yttrium and tungsten co-doped Hf<sub>0.5</sub>Zr<sub>0.5</sub>O<sub>2</sub>, antipolar orthorhombic phase (Pbca), at 6.25% and 3.12% of cation sites, respectively, stress-free, one quasi-random Zr15Hf14Y2WO64 cell by HSE06 on r²SCAN+rVV10 geometries (remark: not checked against measurements) => energy relative to the polar Pca21 phase -9.4 meV per formula unit
substitutional N on the O site in amorphous Ga-Zn-O (Ga:Zn = 1:1), Fermi level at the conduction band minimum, against ½N2 and ½O2 by HSE (remark: a learned potential made the glass; not checked against measurements, and a related check on crystals missed; a single hole may be bound too weakly) => standard deviation over sites of the formation energy (charge 0) 0.18 eV
the gas-phase reaction NiCl2(tmeda) → NiCl2 + tmeda, tmeda: tetramethylethylenediamine by a collision-limit estimate on CCSD(T)//PBE0-D3(BJ) (remark: not checked against measurements; the program warned about an electronic state) => log10 of an upper bound on the high-pressure rate constant in s⁻¹ (200 °C) -9.4, log10 of an upper bound on the high-pressure rate constant in s⁻¹ (300 °C) -4.6, log10 of an upper bound on the high-pressure rate constant in s⁻¹ (400 °C) -1.2
bixbyite Y<sub>2</sub>O<sub>3</sub>, Ti<sub>Y</sub>, on the Y site with 6 O neighbours at a mean 2.28 Å, net spin 0 μB at charge +1 and 1 μB at charge 0 by HSE => mass-weighted displacement ΔQ between the charge states (+1/0) 1.62 amu^½ Å, largest displacement of an atom between the charge states (+1/0) 0.14 Å
a-SiO<sub>2</sub>, 2.1 –OSiMe3 + 2.1 –OH per nm², recoil ejection of Si(OH)2 from the surface, kick along the outward normal to the group Si(OH)2 as a whole, which has 2 Si-O bonds to the surface and whose Si lies 4.83 Å below the highest atom, 1.45 nm² cell at 0 K by r²SCAN molecular dynamics (remark: not checked against measurements; a learned potential made the glass) => outward kinetic energy left to the SiO(OH)2 once it has escaped (estimated after a recoil of 18.39 eV) 1.39 eV, outward kinetic energy left to the SiO(OH)2 once it has escaped (estimated after a recoil of 19.4 eV) 2.32 eV
amorphous oxide with a metal composition of In:Ga:Zn = 4:1:1, Zn atom (bonded to 4 O; 3.07 Å from the defect) at an O vacancy with one H 2.6 Å away (charge -1; as H on metal; the missing O was bonded to 3 In and 1 Zn; the metals nearest to the vacant site are Ga at 1.7 Å, In at 1.7 Å, In at 2.5 Å, In at 2.9 Å and Zn at 3.2 Å) by r²SCAN (remark: not checked against measurements; a learned potential made the glass; metals trap two of the electrons, and in HSE06 such forms are almost never as stable as charge +1; without the cell's charged background, about 0.2 eV higher per unit of positive charge; with the core hole its sign may differ) => initial-state Zn 1s binding-energy shift (relative to its element's mean in the defect-free film) -0.10 eV, initial-state Zn 1s binding-energy shift (relative to the same atom without the defect) -0.04 eV
gallium zinc oxide (amorphous, 2 Ga per 1 Zn), Zn atom (neighbours O at 1.94, 1.98, 2.05, 2.22 and 2.27 Å; nearest metal Ga at 3.12 Å; 3.34 Å from the defect) at an O vacancy with one H 3.6 Å away (charge 0; as H on metal; the missing O was bonded to 2 Ga and 1 Zn; the metals nearest to the vacant site are Ga at 1.6 Å, Ga at 1.8 Å, Zn at 2.1 Å, Ga at 3.2 Å and Ga at 3.3 Å) by HSE06 on r²SCAN geometries (remark: not checked against measurements; a learned potential made the glass; the isotropic part lacks core polarization; this form is never the stable one in HSE06) => isotropic ⁶⁷Zn hyperfine coupling 11.6 MHz, principal ⁶⁷Zn hyperfine value (smallest in size) 10.5 MHz, principal ⁶⁷Zn hyperfine value (middle in size) 10.9 MHz, principal ⁶⁷Zn hyperfine value (largest in size) 13.4 MHz
polar orthorhombic (Pca21) ZrO<sub>2</sub> with La on 6.25% of the cation sites and compensating vacancies on 1.56% of the O sites, (001) film at -1% biaxial strain, one quasi-random Zr30La2O63 cell, uniform polarization reversal with oxygen crossing the cation planes, through Pbcm by r²SCAN+rVV10 => mean travel of the anions relative to the cations 0.699 Å, effective charge of an anion over its travel -2.00 e
gas-phase reaction cyclo[C(CHCHO)CHCHCHCH] → cyclo[C(CHCO)CHCHCHCH] + H by CCSD(T)//PBE0-D3(BJ) => reaction enthalpy at 298 K 322.9 kJ/mol
elementary step OC(O)CCO* + * → CC(O)O* + CO* on Ir(100) by r²SCAN+rVV10//rev-vdW-DF2 (remark: the same calculation in rev-vdW-DF2 missed its lab check) => activation barrier from the adsorbed reactant 0.42 eV
pristine tantalum (110) substrate, O atom (bonded to 3 Ta of the surface) of reacted N2O (split into N2 (on Ta) and O (on Ta)), coverage 0.81 per nm² by PBEsol ΔSCF on r²SCAN+rVV10 geometries (remark: other products may be lower) => core-level O 1s binding energy (from the Fermi level, calibrated to one measured line) 530.85 eV
gaseous GaBr3(SMe2), name: tribromo(dimethyl sulfide)gallium by G0W0@ωB97X-D3(BJ)//ωB97X-D3(BJ) => binding energy of occupied level 1 (counted from the highest, with levels of like energy grouped) 10.1 eV
interstitial oxygen in amorphous indium gallium zinc oxide (In:Ga:Zn = 10:1:1), mean over 4 sites with 3 In + 1 Zn around the defect's anion by HSE (remark: a learned potential made the glass; not checked against measurements; it may sooner change its charge at most sites; a lower hop is often missed) => lowest single-hop barrier (charge -2, the spare oxide ion moves on) 1.16 eV
V_O with NH added near the interface of o-HfO<sub>2</sub>(100) on a-SiO<sub>2</sub>, 0.3 Å into the orthorhombic HfO2 from interface 1 by HSE (remark: one site in one model; the passivant doesn't stay bonded at the defect; includes a wider rearrangement of the stack; its depth differs with its charge; not checked against measurements) => binding energy (positive if bound) relative to a free NH radical (Fermi level at the VBM of orthorhombic HfO2) 5.04 eV
Si, Rh<sub>Si</sub>, neutral, 1 unpaired electron, 1e20 defects/cm³ by r²SCAN + T-matrix and Boltzmann transport (remark: this method missed its lab check; leaves out scattering by the defect's spin or reorientation; rough, as its electronic state depends on the k-points) => mean phonon-defect scattering rate from the force-constant change alone (1 THz) 2.3 ns⁻¹, mean phonon-defect scattering rate from the force-constant change alone (1.5 THz) 25 ns⁻¹, mean phonon-defect scattering rate from the force-constant change alone (2 THz) 380 ns⁻¹, mean phonon-defect scattering rate from the force-constant change alone (3 THz) 94 ns⁻¹, mean phonon-defect scattering rate from the force-constant change alone (4 THz) 100 ns⁻¹, mean phonon-defect scattering rate from the force-constant change alone (6 THz) 98 ns⁻¹
an extra Mo atom in amorphous La2Si2O7, charge +3, Fermi level at mid-gap, mean over cells' lowest sites by HSE06 on r²SCAN geometries (remark: not checked against measurements; a learned potential made the glass) => solution energy (against a free Mo atom) -5.03 eV
otherwise clean (10-10) surface of β-Si<sub>3</sub>N<sub>4</sub> at an adsorbed HBr coverage of 4.5 nm⁻², 1.32 nm² cell by r²SCAN+rVV10 (remark: a rebuilt layer, which a real surface needn't reach) => number of broken back bonds in the cell 3
reaction Hf(CH3O)(MeCp)2(CH3)(NH2)* → Hf(CH3O)(MeCp)2(CH3)(NH)* + H* on Hf/N-terminated HfN(100) by r²SCAN+rVV10//rev-vdW-DF2 (remark: this method puts whole depositions too far uphill) => reaction energy (each species adsorbed separately) -0.34 eV
Mg(OH)(Me-amd) + e⁻ → Mg(OH)⁻ + Me-amd (gas-phase DEA), Me-amd: N,N'-dimethylacetamidinato by CCSD(T)//ωB97X-D3(BJ) (remark: not checked against measurements) => thermochemical threshold energy at 0 K 3.26 eV
4H-SiC (P6<sub>3</sub>mc, hexagonal), (Si<sub>C</sub> + C<sub>i</sub>) complex, 4H polytype, charge +1, spin 1/2, on the quasi-cubic site of C, about Cs symmetry, nucleus: C with 4 Si at 1.85 to 1.89 Å, 3.97 Å from the atom with the most spin, mean of 2 alike by r²SCAN on HSE06 geometries (remark: this charge is never the stable one; in a test radical the isotropic part was over 25% off the all-electron value) => isotropic ¹³C hyperfine coupling a 10.4 MHz, axial ¹³C hyperfine coupling b (A∥ = a + 2b) 1.58 MHz
Br-covered Mo(100) at a coverage of 15.2 Br atoms/nm², starting from the clean surface, reaction Br(g) → Br(surface), 0.79 nm² cell by RPBE//r²SCAN+rVV10 (remark: r2SCAN+rVV10 missed its lab check; a rebuilt layer, which a real surface needn't reach; its electronic state is in doubt; r2SCAN+rVV10's magnetism here may be an artefact) => mean reaction energy (from zero up to this coverage) -2.41 eV
gaseous S(NHMe)(NEtMe), name: (ethylmethylamido)(methylamido)sulfur by PBE0-D3(BJ)//ωB97X-D3(BJ) (remark: not checked against measurements) => vertical ionization energy 8.14 eV, adiabatic ionization energy 7.07 eV
indium zinc oxide (amorphous, 1 In per 1 Zn), Zn atom (bonded to 5 O; 3.93 Å from the defect) at interstitial H (charge -1; as H on metal; nearest metals Zn at 1.6 Å, In at 2.0 Å, Zn at 2.4 Å, Zn at 2.7 Å and Zn at 3.1 Å) by HSE06 on r²SCAN geometries (remark: such values missed their lab check; a learned potential made the glass; usually not the lowest form at this charge; includes a lasting rearrangement of the glass) => quadrupole coupling C_Q of ⁶⁷Zn 30.5 MHz
hafnium oxide (HfO<sub>2</sub>) (Pca2<sub>1</sub>, orthorhombic), Sr<sub>Hf</sub>, net spin 2 μB at charge +2 and 1 μB at charge +1, in a metastable form at charge +1 by r²SCAN (remark: the same atoms are lower as another defect; one charge would lose its carrier to a band) => mass-weighted displacement ΔQ between the charge states (+2/+1) 2.94 amu^½ Å, largest displacement of an atom between the charge states (+2/+1) 0.24 Å
saddle point for O migration into the Ni/Si-terminated (010) surface of NiSi, axes b < a < c, 1.7 O atoms/nm², between its most stable site up to 2.15 Å deep and that 2.15 to 4.3 Å deep by rev-vdW-DF2 (remark: the saddle leads to a state with a displaced host atom) => height of O above the clean surface's top atoms -3.00 Å, distance from O to the nearest Si 1.72 Å, distance from O to the nearest Ni 2.04 Å, Bader charge of O -1.54 e
reaction Co(acac)3* → Co(CH3C(O)CHC(CH2)O)(acac)2* + H* on Si-terminated CoSi2(111) precovered with 5.4 Cl per nm², 1.49 nm² cell, acac: acetylacetonate by harmonic transition-state theory on optB88-vdW//rev-vdW-DF2 (remark: the same calculation in rev-vdW-DF2 missed its lab check on clean surfaces' barriers; may be too fast, as any rise to the separated fragments isn't counted) => log10 of the forward rate constant in s⁻¹ (200 °C) 3.5, log10 of the forward rate constant in s⁻¹ (300 °C) 5.1, log10 of the forward rate constant in s⁻¹ (400 °C) 6.3
a single Re adatom on monolayer WS2 by r²SCAN+rVV10 (remark: the adatom is metastable, as it's lower once it enters or rearranges the surface) => distance to the nearest S atom (at its lowest site) 2.23 Å, height above the clean surface's outermost atom (at its lowest site) 1.25 Å, Bader charge (at its lowest site) 0.58 e, magnitude of its Hirshfeld spin moment (at its lowest site) 1.79 μB
MgO (Fm-3m), Li on Mg's site, charge 0, spin 1/2, about C4v symmetry, nucleus: Mg with 6 O at 2.06 to 2.14 Å, 2.14 Å from the atom with the most spin, mean of 4 alike by HSE (remark: HSE06, which gave the structure, may spread the hole too far) => quadrupole coupling eQVzz/h of ²⁵Mg 2.88 MHz, field-gradient asymmetry η 0.45, net spin on the atom (in its Voronoi cell) -0.006 electrons, net s spin on the atom (in its PAW sphere) -0.001 electrons, net p spin on the atom (in its PAW sphere) -0.001 electrons, net d spin on the atom (in its PAW sphere) -0.001 electrons
2H-MoSe2 (P63/mmc) with Br on 1% of the Se sites (3.2×10²⁰ cm⁻³), bulk layered crystal, periodic array of neutral dopants, at the undoped r2SCAN+rVV10 lattice, site symmetry 3m by r²SCAN+rVV10 (remark: not checked against measurements) => mean nearest-neighbor distance of Br 2.617 Å, displacement of Br from the lattice site 0.10 Å, magnetic moment per dopant 0.37 μB, mean nearest-neighbor distance of the replaced atom in the undoped host 2.530 Å
TiCl<sub>4</sub> on Al-precovered (17.1 nm⁻²), Al-terminated Al<sub>3</sub>Ti(110), 1.4 nm² cell by r²SCAN+rVV10//rev-vdW-DF2 (remark: the same calculation in rev-vdW-DF2 missed its lab check on clean surfaces; includes a transfer of charge that depends on the cell, and is probably overstated) => adsorption energy (negative if bound) -0.50 eV
defective SrZrO<sub>3</sub> in the perovskite structure with 1 O vacancy and 1 Zr-site Zn per 8 f.u., lowest arrangement found, stress-free, space group P1, pseudocubic axes a ≤ b ≤ c, single domain at 0 K and fixed strain by DFT-LDA (remark: not checked against measurements) => permittivity between fields of ±1 MV/cm (along a) 31.0, polarization induced by 1 MV/cm (along a, in the stiffer sense) 2.63 μC/cm², energy density stored at 1 MV/cm (along a, in the stiffer sense) 1.31 J/cm³, polarization induced by 1 MV/cm (along a, in the softer sense) 2.67 μC/cm², energy density stored at 1 MV/cm (along a, in the softer sense) 1.34 J/cm³
aqueous cleavage of the Si-H bond of Si(OH)3-H by F⁻ with NH4⁺, 3 further explicit waters, etchant at 1 mol/L, its parts already together, associative path by r²SCAN-D4/SMD//B3LYP-D4 (remark: this method missed its lab check; the change with temperature is unreliable) => log10 of the Eyring rate per bond in s⁻¹ (80 °C, 1 mol/L of preassociated etchant) 3.2